C6H8O4 [P1]; HSE06+D3; calculated band gap Eg: 4.75 eV
BaGe4O9 [P321], (11-20)-plane biaxial strain: -1.6%; HSE03; calculated band gap Eg: 4.99 eV
Sr4Au3Sb [I4/mmm], (001)-plane biaxial strain: -2%; HSE; calculated band gap Eg: 0.00 eV
SrSn2Te3 [Immm]; GW (G₀W₀@HSE06); calculated band gap Eg: 0.95 eV
Co2PtCu [P4mm], on the lattice of Co2NiCu; LDA; calculated band gap Eg: 0.00 eV
LiLuS2 [R-3m], (0001)-plane biaxial strain: -4.5%; HSE; calculated band gap Eg: 2.48 eV
CsK2RhO2 [I4/mmm], (001)-plane biaxial strain: +3%; vdW-DF-cx; calculated band gap Eg: 0.84 eV
Co2AlSi2 [P-3m1], -3% biaxial strain in the (0001) plane; revTPSS; calculated band gap Eg: 0.00 eV
W2S2SeTe, sheet; HSEsol; calculated band gap Eg: 1.86 eV
Cd2Zn3Se5 [I-4m2], +3.6% biaxial strain parallel to (001), zero out-of-plane strain; HSE; calculated band gap Eg: 1.64 eV
Bi4P3Se [Pm]; HSE (remark: doubtful: it relaxed to a cell whose proportions differ from the given one's by over 8%); calculated band gap Eg: 0.00 eV
KMn2Cl7 [Cmmm]; HSE (remark: not the ground state); calculated band gap Eg: 1.46 eV
Hf3Co4Ge4 [Immm]; HSE; calculated band gap Eg: 0.00 eV
LiAgCrO4 [I-4]; evGW@r2SCAN; calculated band gap Eg: 5.55 eV
Ga2AlN2P [Imm2]; r²SCAN; calculated band gap Eg: 0.57 eV
Ga4N2PAs [P3m1], P3m1 ordered phase, 20% dissimilar pairs; HSE; calculated band gap Eg: 0.00 eV